BaSr3In2Ga2O10 (P1) | HSE06 hybrid DFT (remark: doubtful: it includes the strain energy of another functional's geometry) | enthalpy of mixing ΔH<sub>mix</sub> from the Ima2 end members Ba<sub>2</sub>InGaO<sub>5</sub> and Sr<sub>2</sub>InGaO<sub>5</sub> 2.610 meV atom⁻¹
Ti<sub>2</sub>CAs (R-3m, rhombohedral), Nb substituting for Ti (Nb<sub>Ti</sub>), 1/14 substitution | HSE06 hybrid DFT (remark: doubtful: it includes the strain energy of another functional's geometry) | substitutional energy 0.48 eV
Nb<sub>2</sub>NiSi<sub>2</sub> (Immm, orthorhombic), vanadium substituting for Nb, 25% V-doped | PBEsol+DMFT | largest long-lived d-shell local moment in the paramagnetic state 0.203 Bohr magnetons | maximum short-time (τ = 0) d-shell moment 1.906 Bohr magnetons
Ta<sub>2</sub>NbIr (P4<sub>2</sub>/mmc, tetragonal), Pt substituting for Ir (Pt<sub>Ir</sub>), 1/8 substitution | r2SCAN meta-GGA | cell length a 5.163 Å | c-axis length 5.111 Å | avg. dopant–NN distance (12 neighbors) 2.894 Å | per-atom volume change ΔV/V<sub>0</sub> 0.175 %